the trigonal N3 Y1 Zr2(01-18) surface in P-3m1 was studied in r²SCAN, where its surface energy γ equals 1.36 J m-2.